Computed values

According to HSE06 on r²SCAN geometries, an O atom (bonded to 2 In, 1 Ga and 1 Zn; 2.92 Å from the defect) at an O vacancy holding one H (charge +1; as H on metal; the missing O was bonded to 3 In and 1 Ga; nearest metals Ga at 1.9 Å, In at 2.2 Å, In at 2.4 Å, In at 2.6 Å and Ga at 3.6 Å) in a-InGaZnO4 (remark: such values missed their lab check; a learned potential made the glass; the sign means little, as η is near 1) has a quadrupole coupling C_Q of ¹⁷O of 1.17 MHz.